First-principles data

Task: estimate the HSE06 result for the strontium aluminum oxide Sr3AlO (Pm-3m, No. 221).
Answer: formation energy -1.15 eV per atom

Task: estimate the r2SCAN result for intermetallic LaAg3Au (Imm2, No. 44).
Answer: mean distance from Ag to its 9 nearest neighbours 3.009 Å

Q: What does MN15 give for double perovskite NbScBa2O6?
A: The calculated smallest direct gap is 6.052 eV.

Task: estimate the r2SCAN result for TiMo2Ga9 (Fmmm) (remark: without LO-TO splitting).
Answer: highest zone-center phonon frequency 287 cm⁻¹